Simulation summary

Q: What does r2SCAN+rVV10+SOC give for a neutral yttrium antisite on the bismuth site in Y2Ge2Bi (P4/mbm) (30-atom supercell)?
A: The density of states within about 0.4 eV of the Fermi energy is 0.467 states/eV per atom.

Task: estimate the optB88-vdW result for the TaHfGe (001) surface (P4/nmm) (t_film = 14.8 Å).
Answer: density of states within about 0.2 eV of the Fermi energy 1.061 states/eV per atom

Task: estimate the DD-r2SCANH result for tetragonal barium metatitanate (P4mm).
Answer: calculated max. energy gap near EF 3.675 eV and calculated gap between the highest occupied and lowest unoccupied levels 3.675 eV
In the lab, it shows a band gap of 3.3 eV (perovskite, approximate).

Q: What does HSE06 give for copper at the gold position in AuCaBa2 (P4/mmm) (sublattice concentration 1/8)?
A: The energy of substitution is 1.5 eV.

Task: estimate the PBEsol result for the CsCl-type CdDy (110) surface (t_film = 10.5 Å) (remark: doubtful).
Answer: density of states within about 0.2 eV of the Fermi energy 4.181 states/eV per atom

Q: What does BEEF-vdW give for ordered Zr4Mo0.5W0.5Ge3 (I-42m)?
A: The atomic volume is 19 Å3/atom.

Q: What does HSE06 give for the Mo3Nb2Ta (101) surface (P4/mmm) (t_film = 12.1 Å)?
A: The density of states within about 0.2 eV of the Fermi energy is 0.712 states/eV per atom.

Q: What does N12 give for W substituting for Mo in Nb4MoSi3 (C2/c) (1 in 4)?
A: The density of states within about 0.4 eV of the Fermi energy is 0.599 states/eV per atom.

Q: What does HSE06 give for the ordered Mg0.5Cd0.25Zn0.25O (11-20) surface (P3m1) (t_film = 6.7 Å)?
A: The calculated band gap is 3.0 eV.

Task: estimate the r2SCAN result for a (11-20) film of ordered Mg0.25Cd0.5Hg0.25Te (slab thickness of about 9 Å).
Answer: EA 3.8 eV

Task: estimate the HISS result for a (110) film of Ni4Pd (roughly 9 Å in thickness, a {100} face of the cubic parent, outermost palladium substituted with iron) (remark: doubtful: the run may have ended in a false, metastable or unconverged electronic or spin state).
Answer: work function Φ 4.1 eV

Task: estimate the r2SCAN+D3(BJ) result for a sheet of Th2S2SeH2 (R-3m) (3 monolayers).
Answer: cleavage energy 0.3 J/m^2